product complex of the gas-phase ligand exchange Nb((CH3)3CN)(N(CH3)2)3 + AlH3 → NbH((CH3)3CN)(N(CH3)2)2 + AlH2(N(CH3)2), multiplicity: singlet by PW6B95-D3(BJ)//ωB97X-D3(BJ) (remark: not checked against measurements) -> enthalpy minus the summed enthalpies of the isolated reactants, all at 298 K -188.1 kJ mol⁻¹
intermediate in the gas-phase ligand-exchange reaction Pt(CH2CHCH2)2 + SiH2Cl2 → Pt(CH2CHCH2)Cl + SiH2ClCH2CHCH2, 2S+1 = 1, sole reacting bonds present: Pt–C (reactant side), Pt–Cl (product side) by ωB97M-V//ωB97X-D3(BJ) (remark: not checked against measurements) -> enthalpy minus the summed enthalpies of the isolated reactants, all at 298 K 33.9 kJ mol⁻¹
reactant complex of the gas-phase oxidative addition Ir(EtCp) + HCl → IrH(EtCp)Cl, triplet electronic state by PW6B95-D3(BJ)//ωB97X-D3(BJ) (remark: not checked against measurements; strong spin-orbit coupling is left out) -> enthalpy minus the summed enthalpies of the isolated reactants, all at 298 K -81.4 kJ mol⁻¹
complex of NiCl with SiH3Cl produced in the gas-phase abstraction reaction between NiCl2 and SiH3, calculated as a doublet by PBE0-D3(BJ)//ωB97X-D3(BJ) (remark: not checked against measurements) -> enthalpy minus the summed enthalpies of the isolated reactants, all at 298 K -205.8 kJ mol⁻¹
product complex of the vapor-phase ligand redistribution TiF4 + Al(CH3)3 → Ti(CH3)F3 + Al(CH3)2F, multiplicity: singlet by PW6B95-D3(BJ)//ωB97X-D3(BJ) (remark: not checked against measurements) -> enthalpy minus the summed enthalpies of the isolated reactants, all at 298 K -133.5 kJ mol⁻¹
intermediate of the gas-phase oxidative addition Ru(dmbd)(CO)2 + CH4 → RuH(dmbd)(CH3)(CO)2, singlet, with both the old and the new bonds; dmbd: 2,3-dimethylbutadiene by r²SCAN-D4//ωB97X-D3(BJ) (remark: not checked against measurements) -> enthalpy minus the summed enthalpies of the isolated reactants, all at 298 K -25.1 kJ mol⁻¹
reactant complex of the gas-phase abstraction CuCl + SiH3 → Cu + SiH3Cl, calculated as a doublet by r²SCAN-D4//ωB97X-D3(BJ) (remark: not checked against measurements) -> enthalpy minus the summed enthalpies of the isolated reactants, all at 298 K -151.1 kJ mol⁻¹
reactant complex of the gas-phase ligand exchange Ta((CH3)3CN)(N(CH3)2)3 + AlH3 → TaH((CH3)3CN)(N(CH3)2)2 + AlH2(N(CH3)2), multiplicity: singlet by r²SCAN-D4//ωB97X-D3(BJ) (remark: not checked against measurements) -> enthalpy minus the summed enthalpies of the isolated reactants, all at 298 K -177.8 kJ mol⁻¹
the product complex of the gas-phase ligand exchange MoOF4 + Al(CH3)3 → MoO(CH3)F3 + Al(CH3)2F, singlet by PW6B95-D3(BJ)//ωB97X-D3(BJ) (ωB97X-V for some structures) (remark: not checked against measurements) -> enthalpy minus the summed enthalpies of the isolated reactants, all at 298 K -193.4 kJ mol⁻¹
encounter complex of CuI and SiH2 preceding the gas-phase insertion that yields Cu(SiH2I), multiplicity: singlet by PW6B95-D3(BJ)//ωB97X-D3(BJ) (remark: not checked against measurements) -> enthalpy minus the summed enthalpies of the isolated reactants, all at 298 K -170.7 kJ mol⁻¹
product complex of the gas-phase ligand exchange Co(tmeda)Cl2 + AlH3 → CoH(tmeda)Cl + AlH2Cl, quartet; tmeda: tetramethylethylenediamine by r²SCAN-D4//ωB97X-D3(BJ) (remark: not checked against measurements) -> enthalpy minus the summed enthalpies of the isolated reactants, all at 298 K -150.1 kJ mol⁻¹
reactant complex (RC) for MoOF4 + B(OH)(OSiH3)2 → MoO(OB(OSiH3)2)F3 + HF in the gas phase, singlet; second reactant: a molecular model of boron's hydroxyl; surface modeled: silica by r²SCAN-D4//ωB97X-D3(BJ) (remark: not checked against measurements) -> enthalpy minus the summed enthalpies of the isolated reactants, all at 298 K -56.6 kJ mol⁻¹
reactant-side complex (gas-phase ligand exchange, MoCl4 + Zn(C2H5)2 → Mo(C2H5)Cl3 + Zn(C2H5)Cl), triplet electronic state by r²SCAN-D4//ωB97X-D3(BJ) (remark: not checked against measurements) -> enthalpy minus the summed enthalpies of the isolated reactants, all at 298 K -32.7 kJ mol⁻¹
encounter complex of MoOCl4 and SiCl2 preceding the gas-phase insertion that yields MoO(SiCl3)Cl3, multiplicity: singlet by PW6B95-D3(BJ)//ωB97X-D3(BJ) (remark: not checked against measurements) -> enthalpy minus the summed enthalpies of the isolated reactants, all at 298 K -43.0 kJ mol⁻¹
reactant complex of the gas-phase ligand exchange Rh(Me-amd)(CO)2 + BH3 → RhH(CO)2 + BH2N(C(CH3)(NCH3))(CH3), singlet; Me-amd: N,N'-dimethylacetamidinate by PW6B95-D3(BJ)//ωB97X-D3(BJ) (remark: not checked against measurements) -> enthalpy minus the summed enthalpies of the isolated reactants, all at 298 K -115.3 kJ mol⁻¹
the product complex of the gas-phase ligand exchange PtCl2(CO)2 + Al(CH3)3 → Pt(CH3)Cl(CO)2 + Al(CH3)2Cl, singlet by PBE0-D3(BJ)//ωB97X-D3(BJ) (remark: not checked against measurements) -> enthalpy minus the summed enthalpies of the isolated reactants, all at 298 K -179.6 kJ mol⁻¹